* near-interfacial V_O in an amorphous HfO$_{2}$/InGa$_{3}$Zn$_{2}$O$_{8}$ bilayer, both layers amorphous, 6.3 Å into the amorphous InGa3Zn2O8 from interface 1, total charge 0, reaction: the O vacancy + H2 → 2 H on its cations: r2SCAN+rVV10 (remark: one path at one site in one model; an end point may not be fully relaxed; not checked against measurements) forward activation energy 0.59 eV, E$_{TS}$ − E$_{FS}$ 1.12 eV, ΔE = E$_{final}$ − E$_{initial}$ -0.53 eV
* cubic indium(III) arsenide in F$\bar{4}$3m, No. 216, substitutional yttrium on the indium site (Y$_{In}$), charge q = 0, n$_{def}$ = 1×10²⁰ cm⁻³: HSE06 (partly with r2SCAN force constants) + T-matrix and Boltzmann transport (remark: the same calculation in r2SCAN missed its lab check) phononic thermal conductivity k$_{ph}$ at 200 K 21.2 W/(m·K), phononic thermal conductivity k$_{ph}$ at 400 K 11.8 W/(m·K), phononic thermal conductivity k$_{ph}$ at 600 K 8.12 W/(m·K)
* pristine Ru(0001), reaction [C4H9S]* + Ti(NMe2)4 → NMe2* + [C4H9S]Ti(NMe2)3 (Ti(NMe2)4 = tetrakis(dimethylamido)titanium) at a full inhibitor layer of butanethiol (bound by BuSH → C4H9S* + ½ H2; 5.7 per nm²), 1.57 nm² surface unit cell, gas-phase pressure of 10 Pa: transition-state theory on optB88-vdW//r2SCAN+rVV10 (remark: not checked against measurements; a structure isn't fully relaxed; a surface atom is drawn up, over an unknown barrier; an inhibitor lifts off the surface, over an unknown barrier; from a constrained structure, not a true saddle; its electronic state is in doubt; with estimated vibrations) log10 of the rate constant from the adsorbed state in s⁻¹ at 250 °C -54.7
* aqueous Ga-O scission with Cl⁻ as the etching species (Ga(OH)$_{2}$(H$_{2}$O)-OGa(OH)$_{2}$(H$_{2}$O) cluster for Ga$_{2}$O$_{3}$), extra explicit waters: 3, etchant: 1 M, path: new group binds to the metal first: LC-ωPBE-D3(BJ)/SMD//B3LYP-D4 (remark: this method missed its lab check; the metal has fewer neighbors than in many solids, so may react far more easily than its film; the metal may hold too few waters; ωB97M-V's barriers on metals are below measured ones; forms with a further bridge, which can be much lower, were left out) Gibbs energy of activation at 25 °C taken as the largest increase from the reactants or any preceding minimum 29.2 kJ mol⁻¹, log10 k (Eyring, per bond, k in s⁻¹, 25 °C, 1 M etchant) 7.7
* CsCl-type RuAl(110) / 4 atomic planes of rock-salt TiN(001) / CsCl-type RuAl(110) junction, lowest layer named first, shared in-plane supercell holding 7:10:7 surface cells, peak strain 0.9%, angle between close-packed rows across the lower interface 9°, across the upper 9°: PBEsol + Landauer transport (remark: the same calculation in r2SCAN missed its lab check on sharp joins of pure metals; an idealized interface; a lower structure may exist) ASR (area-specific resistance) 4.19 fΩ m², mean reflection coefficient for electrons 85.1 %, Landauer G/A 0.2031 ×10¹⁵ S/m²
* dissociation of Ti(cyclo[CCHCHCHCHCH])* into Ti* and cyclo[CCHCHCHCHCH]* on the Al-terminated Al$_{3}$Ti(110) surface: harmonic transition-state theory on RPBE//rev-vdW-DF2 (remark: the saddle has no imaginary mode on a rigid slab; the program warned about an electronic state) log10(k$_{1}$/s⁻¹), forward step, T = 200 °C -3.7, log10(k$_{1}$/s⁻¹), forward step, T = 300 °C -0.7, log10(k$_{1}$/s⁻¹), forward step, T = 400 °C 1.5, log10(k$_{rev}$/s⁻¹) at 300 °C, per site at unit coverages 9.1
* O interstitial in amorphous Ga-Zn-O (Ga:Zn = 1:1), at a site where it rests at charge 0 as a peroxide ion, with O bonded to Zn at 2.10 Å, Ga at 2.25 Å, Ga at 2.27 Å, Zn at 2.34 Å, and O bonded to Zn at 1.98 Å, Zn at 2.06 Å, Zn at 2.06 Å: r²SCAN (remark: a learned potential made the glass; not checked against measurements, and a related check on crystals missed; the RPA puts such levels lower in energy; one site in one model) (-2/0) transition level below the conduction band 1.24 eV
* the gas-phase dissociative ionization e⁻ + ZrF(OH)2 → Zr(OH)2⁺ + F + 2 e⁻: ωB97M-V//ωB97X-D3(BJ) (remark: not checked against measurements) thermodynamic threshold (T = 0 K) 13.05 eV
* gas-phase dissociative ionization e⁻ + Zr(OiPr) → Zr⁺ + OiPr + 2 e⁻: PBE0-D3(BJ)//ωB97X-D3(BJ) (remark: not checked against measurements; an atom's spin-orbit lowering may be too small) thermodynamic threshold (T = 0 K) 11.14 eV
* Cu (copper) in Fm$\bar{3}$m, No. 225, (110) surface, without surface reconstruction: r2SCAN+rVV10 on rescaled PBEsol geometries (remark: not checked against measurements) work function 4.46 eV; vs experiment: work function = 4.48 eV (fcc, single crystal, (110) face, photoemission)
* NiSi in Pnma, interstitial P, most stable site, P takes a site of Ni and pushes that atom out, P next to 3 Ni and 4 Si, host Ni displaced off the lattice sites, P taken from PH3 with release of H2: r²SCAN (remark: not checked against measurements) solution energy without ZPE correction 2.78 eV, solution energy E$_{sol}$ including zero-point energy 2.61 eV
* w-aluminum nitride, substitutional strontium on the aluminum site (Sr$_{Al}$), N$_{defect}$ = 1e20 cm^-3, charge state -1, free-carrier scattering omitted: HSE06 (partly with r2SCAN force constants) + T-matrix and Boltzmann transport (remark: the same calculation in r2SCAN missed its lab check on dopants that give free carriers; the defect's scattering is probably a little low) in-plane (⊥ c) lattice thermal conductivity at 300 K 115 W/(m·K), κ$_{ph}$(300 K) along c 115 W/(m·K)
* electron-impact fragmentation of TaF$_{3}$Cl gas into the cation TaF$_{3}$⁺ and the atomic anion Cl⁻: PBE0-D3(BJ)//ωB97X-D3(BJ) (remark: not checked against measurements) thermodynamic threshold (T = 0 K) 8.82 eV
* EtSH adsorbed on hydroxylated bixbyite Y2O3(111), with 3.1 bridging OH per nm², coverage 0.52 per nm², reacted: split into C2H5S (on Y) and H (on O), 1 S-H bond opened: r2SCAN+rVV10 (remark: not checked against measurements; other products may be lower) reactive adsorption energy from the gas (negative if exothermic) -2.01 eV
* elementary step CH$_{2}$CHCCH$_{2}$* + O* → CH$_{2}$CHCCH* + OH* on Rh(211): harmonic transition-state theory on r2SCAN+rVV10//rev-vdW-DF2 (remark: the same calculation in rev-vdW-DF2 missed its lab check on barriers; the slab's lower magnetic state isn't used) 200 °C forward rate constant per site at unit coverages, log10(k/s⁻¹) 3.8, 300 °C forward rate constant per site at unit coverages, log10(k/s⁻¹) 5.4, 400 °C forward rate constant per site at unit coverages, log10(k/s⁻¹) 6.5, log10(k$_{rev}$/s⁻¹) at 300 °C, per site at unit coverages -1.3
* diamond cubic silicon in Fd$\bar{3}$m, No. 227, gallium–vacancy pair (Ga$_{Si}$–V$_{Si}$), charge -1, spin 1, about C3v symmetry, nucleus: Ga with 3 Si at 2.39 Å, part of the defect, 3.73 Å from the atom with the most spin: r2SCAN on HSE06 geometries net unpaired spin inside the atomic Voronoi polyhedron -0.011 electrons